First-principles data

compound	space group	case	expt.	functional	remark	calculated bandgap energy [eV]
ordered La4N2S1.5Se1.5	Pm, No. 6	(001) biaxial strain, ε = -0.75%	-	PBE+D4	-	0.85
ordered Ta0.5Nb0.5S2	-	free-standing 2D crystal	-	HSE06	-	0.00
TiSnS3Se	P3m1, No. 156	-	-	HSE06	doubtful: the step to a band edge, which was taken from another method's bands, may not hold here	0.59
pyrite-type ruthenium disulfide	-	under 9 GPa pressure	RuS2 (Pa-3) at ambient pressure: band gap = 1.3 eV	B3LYP	-	2.17
barium titanate	Pm-3m, No. 221	-	band gap = 3.41 eV (thermal gap from high-temperature equilibrium conductivity (above 600 C), conductivity minimum vs PO2)	GW (G0W0 from PBEsol)	-	3.31
BaAuInAs2	P3m1	-	-	PBE	-	0.00
orthorhombic GeS	Pnma	-	band gap = 1.8 eV (300 K)	LDA	-	0.99
ZrSnS2Se2	Pm, No. 6	-	-	LAK	-	0.00